Calculated properties

formula; space group; case; lab value; theory; result
CuPO4; P21/c; without spin polarization; -; HSE; formation energy -1.39 eV per atom
Fe2O3; Cmc21; -; Fe2O3 (hexagonal, R-3c): density = 5.24 g/cm³; r2SCAN+U; "density 3.33 g/cm³; energy above competing phases 145 meV/atom"
Ca3AlAs3; Pnma; -; -; G0W0 with spin-orbit coupling; calculated band gap 1.73 eV
MnFe3Al; P21/c; (021) surface; -; r²SCAN; surface energy 2.09 J/m²
GaTaO4; I41/a; -; -; GGA-PBEsol; formation energy -2.49 eV per atom
Cu2MoO3; P21/m; -; -; r²SCAN; formation energy -1.34 eV per atom
Ba3B16O8; C2; -; -; r²SCAN; "density 4.33 g/cm³; energy above competing phases 25 meV/atom; cohesive energy 6.38 eV/atom"
Sr2ZrSe4; Pnma; -; -; r²SCAN; volume 28.4 Å³ per atom